Computed values

| formula | case | method | remark | infrared band strength per cell for out-of-plane polarisation [km/mol] |
|---|---|---|---|---|
| amorphous SiO2 with 4.1 OH per nm² | band of the O-H stretch of hydrogen-bonded OH bonded to Si (one mode per cell) at the reacting site before the step O-H* + O-Hf(OMe)3* → (O)2Hf(OMe)2* + MeOH (earlier: Hf(OMe)4 monomer binds at O-H and loses OMe as MeOH), 1.5 nm² cell | rev-vdW-DF2 | not checked against measurements; one small patch, and a learned potential made the glass | 5.3 |
| otherwise hydrogen-covered silicon (110) face | band of the bend of SiH bonded to three Si (the higher in wavenumber of 2 such; 2 modes per cell) at the reacting site after the step Ge2H6(g) → GeH3* + GeH3* (at two bonded surface atoms (bare Ge and bare Ge)), A_cell = 1.3 nm² | r²SCAN+rVV10 | not checked against measurements; the product may have lower forms | 0.2 |
| β-Si3N4(0001) with 6.0 NH2 and 6.0 NH per nm² | band of the antisymmetric Si-N stretch of NH bonded to two Si (2 modes per cell) at the reacting site before the step N-H* + MoF6 → N-MoF5* + HF, 1.5 nm² cell | rev-vdW-DF2 | not checked against measurements; other bonds also changed, which the equation doesn't show; less sure, as it couples to atoms that were held | 6.4 |
| amorphous InGaZnO4 with a surface OH density of 6.9 nm⁻² | band of the bend of OH bonded to Ga and In (mixed with the bend of OH bonded to two Zn; the lower in wavenumber of 2 such; one mode per cell) at the reacting site before the step O-H* + HfCl4 → O-HfCl3* + HCl, A_cell = 1.2 nm² | DFT-PBEsol | not checked against measurements; one small patch, and a learned potential made the glass | 0.8 |